First-principles data

Task: estimate the r²SCAN ΔSCF result for Pb incorporated on the Si sublattice (PbSi) in beta-Si3N4 (charge -2, atom: Pb with 4 N at 2.23 to 2.59 Å, part of the defect) (remark: such values missed their lab check, which had only other elements; the frozen core may make Pb's shifts too large).
Answer: Pb 4f core-level binding energy shift relative to substitutional Pb on the Si site in charge state 0 -2.06 eV, Pb 4f initial-state CLS vs. Pb_Si (q = 0) -2.15 eV and final-state screening term in ΔEB(Pb 4f) relative to Pb_Si(q = 0) 0.09 eV